DFT results

Task: estimate the SevenNet-0 (machine-learned potential) result for Si4C3Ge [P3m1] (remark: doubtful: it includes the strain energy of another functional's geometry).
Answer: energy of formation 0.02 eV/atom